First-principles data

We ran DFT-r2SCAN on PuCu2Si2 in I4/mmm and found that its D(E_F) is 0.34 per eV per atom.
When ordered Ta0.5Nb2.5Ir in P-4m2, No. 115 is calculated with DFT-r2SCAN, the D(E_F) is 0.49 per eV per atom.
When Rh4Ga21 in Cmce, No. 64 is calculated with DFT-r2SCAN, the D(E_F) is 0.23 per eV per atom.
We ran DFT-r2SCAN on Y2FeNiSi4 in Amm2, No. 38 and found that its D(E_F) is 0.42 per eV per atom.
We ran DFT-r2SCAN on Ba2Pd5Zn12 in R-3m and found that its D(E_F) is 0.41 per eV per atom.
We ran DFT-r2SCAN on Ba2GaSn2 in C2/m and found that its D(E_F) is 0.32 per eV per atom.
We ran DFT-r2SCAN on Y4RhGa3 in Pmm2 and found that its D(E_F) is 0.87 per eV per atom.
When Cs2HgCl in Cmcm, No. 63 is calculated with r2SCAN+rVV10, the D(E_F) is 0.60 per eV per atom.